Calculated properties

diffusion of the pair of substitutional B and a vacancy on Si sites in bulk C11b WSi2 by RPBE (remark: not checked against measurements) -> migration barrier 0.64 eV